Simulation summary

TiNbNi₂Zn₂ in P3̄m1 | HSE06 | bulk modulus B: 159 GPa